Relaxed structures from a DFT study of Ga on As's site at the Ga core of the perfect 60° dislocation in GaAs (F-43m)

They can include metastable forms and reference structures, such as a clean host or a free molecule. Learned potentials proposed many of the starting structures, and made any amorphous part.

The defect in the dipole's cell (As287Ga289, charge -2), relaxed in r2SCAN:
576
Lattice="18.9511 -19.7375 -0.8986 22.6495 19.7375 0.508 0 0 16.0337" pbc="T T T"
As 24.824 -0.435 -0.235
As 23.015 -3.704 0.008
Ga 18.337 -2.881 -0.003
Ga 25.333 -2.884 0.005
Ga 23.186 -6.168 0.139
As 16.1 -3.753 0.085
As 20.641 -16.862 0.211
Ga 23.02 -16.026 0.207
As 23.186 -13.561 0.236
As 25.605 -10.279 0.229
Ga 20.929 -9.45 0.222
As 20.876 -6.99 0.162
As 27.985 -6.92 0.201
Ga 16.268 -6.194 0.223
Ga 30.383 -3.383 0.184
Ga 16.123 -16.034 0.27
As 16.277 -13.579 0.328
Ga 25.55 -12.762 0.251
Ga 18.579 -12.739 0.267
As 18.624 -10.284 0.267
Ga 27.946 -9.414 0.268
Ga 30.324 -5.864 0.265
Ga 14.068 -9.482 0.387
As 14.012 -7.059 0.39
Ga 11.645 -3.018 0.416
As 11.139 -0.644 0.383
As 11.784 -10.291 0.512
Ga 32.769 -2.737 0.503
Ga 9.475 -6.37 0.622
As 7.162 -7.049 0.726
As 9.472 -3.987 0.745
As 40.423 -0.436 0.665
As 33.556 -0.328 0.74
Ga 35.912 0.455 0.697
As 36.469 2.874 0.841
Ga 5.17 -2.854 0.877
Ga 1.19 0.44 1.049
Ga 32.133 3.963 1.008
Ga 34.441 7.039 0.963
As 5.709 -0.437 1.074
Ga 8.135 0.335 1.068
As 8.823 2.747 1.138
As 29.901 3.098 1.144
As 32.129 6.354 1.062
As 11.317 6.01 1.25
Ga 27.562 7.072 1.24
Ga 29.814 10.28 1.165
Ga 11.361 3.463 1.265
Ga 13.656 6.936 1.327
As 13.658 9.448 1.277
As 27.523 9.495 1.259
Ga 15.999 10.284 1.35
Ga 25.331 13.591 1.341
Ga 25.443 3.75 1.412
As 18.406 6.153 1.408
As 25.31 6.195 1.354
Ga 20.712 6.984 1.403
As 20.67 9.446 1.377
Ga 22.972 10.285 1.352
As 23.028 12.742 1.381
As 16.061 12.767 1.355
Ga 18.416 13.563 1.398
As 25.505 16.043 1.421
As 14.445 -0.542 1.546
As 16.255 2.834 1.462
As 23.209 2.859 1.503
Ga 18.558 3.687 1.491
As 18.62 16.026 1.459
Ga 20.987 16.862 1.466
As 21.365 -0.44 1.749
Ga 16.677 0.386 1.666
Ga 23.627 0.416 1.726
As 28.225 -0.347 1.779
As 19.518 -3.716 2.023
Ga 21.797 -2.884 1.983
Ga 28.969 -2.793 2.032
Ga 30.254 0.866 2.045
As 26.586 -3.639 2.073
Ga 14.933 -2.928 2.072
Ga 19.532 -16.024 2.224
Ga 22.038 -12.732 2.241
As 22.093 -10.268 2.229
Ga 24.425 -9.446 2.221
As 17.421 -7.013 2.228
As 24.395 -6.973 2.159
Ga 19.701 -6.171 2.158
Ga 26.729 -6.118 2.162
As 17.2 -16.886 2.261
As 19.709 -13.565 2.264
Ga 15.178 -12.733 2.347
As 29.126 -10.308 2.288
Ga 17.483 -9.46 2.277
As 31.483 -6.898 2.293
As 15.198 -10.297 2.376
Ga 12.871 -6.265 2.412
As 12.75 -3.852 2.399
Ga 10.638 -9.523 2.54
Ga 33.845 -6.103 2.457
As 34.034 -3.619 2.487
As 10.614 -7.124 2.599
Ga 36.44 -2.873 2.579
As 36.976 -0.434 2.687
Ga 39.345 0.415 2.682
Ga 6.074 -6.206 2.755
Ga 8.461 -3.093 2.791
Ga 32.574 0.711 2.754
As 6.159 -3.774 2.855
Ga 35.454 3.782 2.863
As 35.537 6.207 2.945
As 2.27 -0.413 3.047
As 33.164 3.075 2.981
As 9.048 -0.726 3.095
Ga 4.647 0.439 3.076
As 5.204 2.866 3.107
Ga 7.653 3.627 3.137
Ga 30.994 7.112 3.089
As 30.964 9.515 3.147
Ga 28.759 3.894 3.164
As 7.762 6.117 3.16
As 28.717 6.306 3.227
Ga 10.142 6.909 3.232
As 12.669 2.709 3.308
As 24.112 9.461 3.349
Ga 12.502 10.339 3.27
Ga 26.394 10.306 3.279
As 26.427 12.743 3.328
Ga 13.146 0.24 3.428
As 26.582 2.936 3.431
Ga 14.992 3.64 3.422
As 14.881 6.123 3.355
As 21.882 6.16 3.413
Ga 17.208 6.971 3.399
Ga 24.16 7.012 3.363
As 17.18 9.446 3.362
Ga 19.507 10.268 3.381
As 19.572 12.733 3.398
Ga 21.898 13.568 3.395
Ga 24.431 16.891 3.44
As 19.767 2.857 3.521
Ga 22.042 3.703 3.492
As 22.099 16.026 3.46
As 17.899 -0.446 3.719
Ga 20.162 0.409 3.712
Ga 27.033 0.52 3.719
As 24.817 -0.431 3.782
As 23 -3.706 4.028
Ga 18.337 -2.881 4.006
Ga 25.309 -2.878 4.015
Ga 23.185 -6.17 4.144
As 16.099 -3.753 4.094
As 20.645 -16.859 4.22
Ga 23.024 -16.022 4.215
As 23.192 -13.556 4.244
As 25.613 -10.268 4.236
Ga 20.928 -9.451 4.23
As 20.875 -6.992 4.171
As 27.972 -6.907 4.203
Ga 16.268 -6.194 4.232
As 30.351 -3.437 4.207
Ga 16.116 -16.041 4.277
As 16.274 -13.584 4.337
Ga 25.557 -12.756 4.258
Ga 18.577 -12.742 4.275
As 18.623 -10.286 4.276
Ga 27.963 -9.42 4.271
Ga 30.333 -5.98 4.272
Ga 14.068 -9.482 4.395
As 14.012 -7.059 4.399
Ga 11.645 -3.018 4.423
As 11.139 -0.644 4.392
As 11.784 -10.291 4.521
Ga 32.87 -2.773 4.494
Ga 9.475 -6.37 4.63
As 7.162 -7.05 4.734
As 40.43 -0.435 4.675
As 33.494 -0.33 4.735
Ga 35.898 0.432 4.697
As 9.471 -3.987 4.752
As 36.456 2.861 4.847
Ga 5.17 -2.854 4.885
Ga 32.135 3.962 5.014
Ga 34.441 7.039 4.97
As 5.709 -0.437 5.082
Ga 8.135 0.335 5.077
Ga 1.196 0.442 5.059
As 8.823 2.747 5.146
As 32.129 6.354 5.07
As 29.899 3.106 5.154
Ga 27.562 7.073 5.248
Ga 29.814 10.28 5.173
Ga 11.36 3.46 5.273
As 11.318 6.008 5.257
Ga 13.659 6.925 5.339
As 13.665 9.435 5.289
As 27.523 9.495 5.266
Ga 25.332 13.591 5.349
Ga 25.44 3.754 5.428
As 18.407 6.152 5.416
As 25.309 6.198 5.366
Ga 20.712 6.984 5.412
As 20.67 9.445 5.385
Ga 16.005 10.277 5.36
Ga 22.972 10.286 5.36
As 23.029 12.742 5.389
As 16.07 12.763 5.361
Ga 18.425 13.559 5.409
As 25.505 16.043 5.428
As 16.254 2.834 5.47
As 23.208 2.861 5.514
Ga 18.557 3.687 5.5
As 18.635 16.023 5.47
Ga 20.999 16.863 5.479
As 14.444 -0.542 5.554
Ga 16.675 0.386 5.674
Ga 23.621 0.418 5.74
As 21.361 -0.44 5.76
As 28.268 -0.369 5.771
As 19.513 -3.717 6.036
Ga 21.789 -2.883 5.999
As 26.613 -3.652 6.065
Ga 14.931 -2.928 6.08
Ga 28.983 -2.792 6.13
Ga 30.261 0.891 6.073
Ga 19.533 -16.023 6.232
Ga 22.04 -12.731 6.249
As 22.096 -10.266 6.236
Ga 24.429 -9.446 6.229
As 17.421 -7.014 6.236
As 24.396 -6.972 6.167
Ga 19.701 -6.172 6.167
Ga 26.731 -6.131 6.184
As 17.197 -16.885 6.269
As 19.71 -13.564 6.272
As 29.124 -10.311 6.299
Ga 17.482 -9.461 6.285
As 31.487 -6.893 6.319
Ga 15.178 -12.733 6.355
As 15.198 -10.297 6.384
Ga 12.87 -6.266 6.421
As 12.749 -3.853 6.407
Ga 10.638 -9.523 6.548
Ga 33.863 -6.123 6.464
As 34.026 -3.638 6.516
As 10.613 -7.124 6.607
Ga 36.453 -2.87 6.579
As 36.966 -0.433 6.694
Ga 39.344 0.417 6.686
Ga 6.075 -6.206 6.763
Ga 8.462 -3.093 6.799
Ga 32.569 0.717 6.783
As 6.161 -3.775 6.863
Ga 35.457 3.781 6.871
As 33.167 3.078 6.989
As 35.537 6.207 6.953
As 9.049 -0.726 7.103
As 2.272 -0.413 7.057
Ga 4.649 0.439 7.086
As 5.205 2.867 7.116
Ga 7.654 3.627 7.145
Ga 30.994 7.111 7.098
Ga 28.759 3.898 7.176
As 7.763 6.117 7.169
As 28.715 6.308 7.236
Ga 10.143 6.902 7.24
As 30.964 9.514 7.155
As 12.67 2.708 7.316
Ga 12.499 10.323 7.269
Ga 26.395 10.306 7.287
As 26.428 12.742 7.336
Ga 13.146 0.238 7.436
As 26.594 2.909 7.43
Ga 14.993 3.635 7.433
As 14.884 6.117 7.366
As 21.883 6.16 7.421
Ga 17.21 6.967 7.408
Ga 24.158 7.015 7.372
As 17.184 9.443 7.372
As 24.112 9.463 7.357
Ga 19.511 10.265 7.391
As 19.577 12.73 7.408
Ga 21.902 13.567 7.405
As 19.765 2.857 7.53
Ga 22.04 3.702 7.502
As 22.105 16.025 7.471
Ga 24.435 16.891 7.45
As 17.896 -0.447 7.727
Ga 20.158 0.409 7.722
Ga 27.055 0.485 7.733
As 24.826 -0.436 7.786
As 23.02 -3.706 8.028
Ga 18.331 -2.881 8.015
Ga 25.337 -2.877 8.032
As 16.095 -3.755 8.103
As 20.644 -16.859 8.228
Ga 23.024 -16.022 8.224
As 25.612 -10.269 8.246
Ga 20.93 -9.451 8.239
As 20.878 -6.99 8.179
As 27.966 -6.914 8.223
Ga 16.267 -6.195 8.24
Ga 23.189 -6.169 8.157
As 30.345 -3.438 8.216
Ga 16.117 -16.04 8.287
As 16.274 -13.584 8.345
As 23.191 -13.555 8.253
Ga 25.557 -12.758 8.268
Ga 18.578 -12.741 8.283
As 18.624 -10.285 8.284
Ga 27.963 -9.429 8.286
Ga 30.318 -5.992 8.294
Ga 14.067 -9.483 8.404
As 14.011 -7.06 8.407
Ga 11.645 -3.019 8.432
As 11.139 -0.644 8.4
As 11.783 -10.292 8.529
Ga 32.88 -2.756 8.516
Ga 9.474 -6.37 8.639
As 7.162 -7.05 8.743
As 40.424 -0.435 8.683
Ga 35.905 0.434 8.712
As 9.471 -3.987 8.761
As 33.497 -0.324 8.753
Ga 5.174 -2.854 8.893
As 36.457 2.863 8.856
Ga 32.135 3.961 9.026
Ga 34.441 7.038 8.979
As 5.712 -0.437 9.091
Ga 8.137 0.335 9.085
Ga 1.194 0.442 9.066
As 32.128 6.353 9.079
As 8.824 2.747 9.155
As 29.898 3.107 9.165
Ga 29.813 10.279 9.182
Ga 11.361 3.458 9.282
As 11.318 6.007 9.267
Ga 13.658 6.925 9.345
Ga 27.561 7.072 9.259
As 13.663 9.442 9.295
As 27.522 9.494 9.275
Ga 25.445 3.744 9.426
As 18.408 6.15 9.425
As 25.311 6.191 9.368
Ga 20.713 6.982 9.421
As 20.673 9.443 9.394
Ga 16.008 10.272 9.368
Ga 22.974 10.285 9.37
As 23.032 12.741 9.398
As 16.071 12.758 9.374
Ga 18.428 13.557 9.416
Ga 25.334 13.59 9.358
As 25.51 16.042 9.437
As 16.256 2.83 9.479
As 23.21 2.857 9.519
Ga 18.557 3.685 9.509
As 18.628 16.022 9.478
Ga 20.997 16.863 9.485
As 14.444 -0.543 9.563
Ga 16.676 0.383 9.684
As 21.363 -0.44 9.763
As 28.266 -0.367 9.797
Ga 23.625 0.414 9.751
As 19.517 -3.717 10.038
Ga 21.795 -2.884 10
As 26.613 -3.651 10.085
Ga 14.93 -2.929 10.089
Ga 30.261 0.893 10.083
Ga 19.532 -16.023 10.24
As 22.096 -10.266 10.245
Ga 24.429 -9.446 10.242
As 17.421 -7.014 10.244
As 24.395 -6.972 10.178
Ga 19.7 -6.171 10.175
Ga 26.73 -6.13 10.21
Ga 28.98 -2.788 10.159
As 17.197 -16.885 10.278
As 19.709 -13.564 10.28
Ga 22.04 -12.731 10.258
As 29.123 -10.312 10.313
Ga 17.483 -9.46 10.293
As 31.481 -6.888 10.334
Ga 15.178 -12.733 10.364
As 15.198 -10.297 10.392
Ga 12.87 -6.266 10.429
As 12.748 -3.853 10.416
Ga 33.86 -6.123 10.475
As 34.019 -3.638 10.532
Ga 10.638 -9.523 10.557
As 10.613 -7.124 10.615
Ga 36.449 -2.871 10.59
As 36.963 -0.434 10.71
Ga 39.342 0.416 10.697
Ga 6.075 -6.207 10.772
Ga 8.462 -3.094 10.809
Ga 32.565 0.718 10.806
As 6.161 -3.775 10.873
Ga 35.458 3.782 10.882
As 33.168 3.079 10.999
As 35.537 6.207 10.962
As 9.049 -0.727 11.112
As 2.273 -0.413 11.063
Ga 4.649 0.439 11.093
As 5.205 2.866 11.124
Ga 30.994 7.112 11.107
Ga 7.654 3.626 11.154
Ga 28.762 3.897 11.193
As 7.762 6.117 11.178
As 28.717 6.308 11.246
As 30.964 9.515 11.163
As 12.67 2.707 11.325
Ga 10.143 6.9 11.251
Ga 12.497 10.324 11.279
Ga 26.394 10.306 11.296
As 26.428 12.742 11.346
Ga 13.146 0.238 11.445
As 26.59 2.923 11.434
Ga 14.993 3.633 11.439
As 14.885 6.114 11.37
As 21.883 6.158 11.429
Ga 17.21 6.966 11.415
Ga 24.161 7.009 11.378
As 17.185 9.441 11.38
As 24.113 9.459 11.365
Ga 19.512 10.264 11.397
As 19.579 12.728 11.416
Ga 21.904 13.567 11.411
As 19.767 2.856 11.537
Ga 22.043 3.701 11.509
As 22.107 16.024 11.475
Ga 24.437 16.89 11.455
As 17.899 -0.447 11.735
Ga 20.162 0.408 11.729
As 24.824 -0.434 11.791
Ga 27.046 0.512 11.757
As 23.009 -3.706 12.03
Ga 18.337 -2.882 12.022
As 16.099 -3.754 12.11
Ga 25.323 -2.88 12.055
As 20.644 -16.859 12.236
Ga 23.023 -16.022 12.232
Ga 20.928 -9.451 12.248
As 20.875 -6.991 12.187
As 27.967 -6.91 12.24
Ga 16.268 -6.194 12.248
Ga 23.185 -6.168 12.168
As 30.319 -3.427 12.228
Ga 16.116 -16.041 12.297
As 23.191 -13.556 12.261
Ga 25.556 -12.757 12.277
Ga 18.577 -12.742 12.292
As 18.623 -10.286 12.292
As 25.612 -10.269 12.257
Ga 27.961 -9.423 12.301
Ga 30.321 -5.978 12.32
As 16.273 -13.584 12.353
Ga 14.068 -9.482 12.412
As 14.012 -7.059 12.415
Ga 11.645 -3.019 12.442
As 11.139 -0.644 12.41
As 11.784 -10.291 12.537
Ga 32.863 -2.772 12.543
Ga 9.475 -6.37 12.647
As 40.429 -0.436 12.689
Ga 35.895 0.433 12.73
As 7.162 -7.05 12.752
As 9.471 -3.987 12.771
As 33.487 -0.33 12.771
Ga 5.171 -2.854 12.902
As 36.456 2.862 12.867
Ga 32.134 3.963 13.036
Ga 34.441 7.04 12.988
As 5.709 -0.438 13.099
Ga 8.135 0.334 13.093
Ga 1.195 0.442 13.073
As 32.129 6.355 13.087
As 8.823 2.746 13.163
As 29.905 3.095 13.174
Ga 29.814 10.28 13.191
Ga 11.36 3.459 13.29
As 11.317 6.005 13.276
Ga 13.659 6.921 13.347
Ga 27.562 7.073 13.267
As 13.666 9.431 13.296
As 27.522 9.495 13.284
Ga 25.444 3.746 13.438
As 18.408 6.151 13.434
As 25.311 6.193 13.378
Ga 20.713 6.983 13.429
As 20.671 9.444 13.403
Ga 16.005 10.275 13.373
Ga 22.973 10.284 13.377
As 23.03 12.741 13.407
As 16.069 12.759 13.384
Ga 18.426 13.558 13.42
Ga 25.332 13.59 13.367
As 25.506 16.043 13.446
As 16.255 2.833 13.488
As 23.21 2.858 13.528
Ga 18.558 3.686 13.517
As 18.638 16.021 13.48
Ga 21.001 16.862 13.487
As 14.445 -0.542 13.571
Ga 16.677 0.385 13.692
As 21.364 -0.441 13.772
As 28.245 -0.357 13.778
Ga 23.627 0.414 13.756
As 19.518 -3.716 14.047
Ga 21.796 -2.885 14.009
As 26.618 -3.634 14.071
Ga 14.933 -2.928 14.097
Ga 30.252 0.876 14.113
Ga 19.532 -16.024 14.248
As 24.395 -6.971 14.185
Ga 19.701 -6.171 14.183
Ga 26.727 -6.114 14.228
As 17.199 -16.887 14.286
As 19.708 -13.565 14.288
Ga 22.038 -12.732 14.266
As 22.093 -10.267 14.253
As 29.124 -10.311 14.323
Ga 17.483 -9.46 14.302
Ga 24.425 -9.444 14.251
As 17.421 -7.013 14.252
As 31.479 -6.908 14.349
Ga 29.002 -2.753 14.257
Ga 15.178 -12.732 14.372
As 15.199 -10.296 14.401
Ga 12.871 -6.265 14.438
As 12.751 -3.853 14.424
Ga 33.845 -6.106 14.476
Ga 10.639 -9.523 14.565
As 10.614 -7.124 14.624
As 34.033 -3.626 14.558
Ga 36.441 -2.877 14.583
As 36.973 -0.437 14.716
Ga 39.342 0.414 14.701
Ga 6.074 -6.206 14.78
Ga 8.461 -3.093 14.817
Ga 32.567 0.712 14.837
As 6.16 -3.775 14.881
Ga 35.456 3.783 14.892
As 33.167 3.078 15.006
As 35.537 6.208 14.97
As 9.048 -0.726 15.12
As 2.27 -0.413 15.072
Ga 4.647 0.439 15.101
As 5.203 2.865 15.132
Ga 30.994 7.112 15.115
Ga 7.653 3.626 15.162
Ga 28.762 3.896 15.193
As 7.761 6.115 15.187
As 30.964 9.516 15.172
As 12.67 2.709 15.334
As 28.717 6.307 15.252
Ga 10.141 6.906 15.258
Ga 12.502 10.33 15.272
Ga 26.394 10.306 15.305
As 26.59 2.923 15.446
Ga 14.992 3.639 15.448
As 14.881 6.122 15.381
As 21.883 6.16 15.438
Ga 17.208 6.97 15.424
Ga 24.16 7.011 15.387
As 17.18 9.446 15.389
As 24.112 9.461 15.374
Ga 19.507 10.268 15.406
As 19.573 12.732 15.425
As 26.427 12.743 15.354
Ga 21.898 13.568 15.42
Ga 13.147 0.239 15.453
As 19.767 2.857 15.546
Ga 22.043 3.702 15.517
As 22.099 16.026 15.486
Ga 24.431 16.89 15.466
As 17.9 -0.446 15.744
Ga 20.163 0.408 15.737
Ga 27.049 0.507 15.752
